Computed values

| formula | space group | system | functional | remark | result |
|---|---|---|---|---|---|
| AlGaPSb | Pmm2 | - | PBEsol | - | ρ 4.264 g/cm³; mean NN distance 2.462 Å; lattice constant a 4.087 Å; b lattice parameter 4.093 Å; lattice parameter c 5.806 Å; mean bond length between the P site and its 4 nearest neighbours 2.419 Å |
| TiZrBa2O6 | P4/mmm | under 16 GPa | PBEsol | doubtful | directionally averaged hole effective mass (harmonic mean) 1.108 m0 |
| SiGe | P-3m1 | - | PBEsol | - | B_0 81 GPa |
| IrSi | F-43m | at 12 GPa | PBE+SOC | - | DOS within ~0.2 eV of E_F 0.383 states/eV per atom; Fermi-surface average of v_F 7.924 10⁵ m/s |
| GaCuRuCr | P4mm | under 12 GPa | PBE | - | net spin moment 0.00 μB per atom |
| In4Cu7Co | P-3m1 | - | PET-OMat-S (machine-learned potential) | - | elastic stiffness constant C44 13.35 GPa; VRH Poisson's ratio 0.425; polycrystalline longitudinal elastic wave velocity v_l 3.793 km/s; polycrystalline transverse sound velocity 1.372 km/s; elastic Debye temperature θ_D 188.3 K |
| CdY2S4 thiospinel | - | +1% (001) biaxial strain | r2SCAN | - | lowest q = 0 optical phonon frequency ν_opt (minus sign if imaginary) 59.76 cm^-1; ε_∞ (isotropic average) 5.513; n_avg (long-wavelength limit, mean over directions) 2.348 |
| MgSnN2 | I-42d | - | vdW-DF-cx | without LO-TO splitting | ω_max(Γ) 617 cm^-1 |